| Formula | Space group | Case | Functional | Remark | ΔE_f [eV] |
|---|---|---|---|---|---|
| tetragonal Sc2Pd3Al3 | P-4m2, #115 | neutral Al-on-Sc antisite defect (AlSc) (next to 4 Al and 8 Pd), 32-atom simulation cell, with respect to the elemental phases | DFT (PBEsol) | - | 0.25 |
| trigonal Se | P3221, #154 | neutral native Se interstitial (Se(i)), 27-atom simulation cell, with respect to the elemental phases | PBE+D4 | - | 2.49 |
| orthorhombic GeSiO4 | Cmmm, #65 | neutral O monovacancy (VO) (next to 2 Ge and 1 Si), 24-atom simulation cell, with respect to the elemental phases | DFT (PBEsol) | - | 4.72 |
| wurtzite BP | - | neutral P-on-B antisite defect (PB), 36-atom cell, P-rich growth conditions | SevenNet-l3i5 (machine-learned potential) | - | 0.11 |
| rocksalt YAs | - | neutral Li interstitial (Li(i)), 32-atom cell, Y-rich growth conditions | DFT (PBEsol) | - | 0.41 |
| triclinic Ge4Si | P-1, #2 | neutral Si-on-Ge antisite defect (SiGe) (site 4 of 4), 30-atom cell, Ge-rich growth conditions | BLYP | - | -0.02 |
| trigonal Hf2Nb3WN6 | P3m1, #156 | neutral Nb monovacancy (VNb) (site 2 of 3), 48-atom simulation cell, with respect to the elemental phases | r2SCAN+D3(BJ) | doubtful: it includes the strain energy of another functional's geometry | 1.82 |
| NiTeSe | P3m1 | neutral Te vacancy, 27-atom cell, from the pure elements | optB88-vdW | doubtful: it includes the strain energy of another functional's geometry | 1.09 |